First-principles data

[r²SCAN+rVV10] LuNaTe2 (R-3m): enthalpy of formation = -1.49 eV/atom